Calculated properties

[r2SCAN+rVV10] Mo(110) (clean surface), reaction HfCp2Cl2 → Hf(C5H5)2Cl* + Cl* (HfCp2Cl2 = dichlorobis(cyclopentadienyl)hafnium), slab cell with a surface area of 1.12 nm² (remark: not checked against measurements): reaction energy with the products still adsorbed, referenced to the separated reactants = -2.58 eV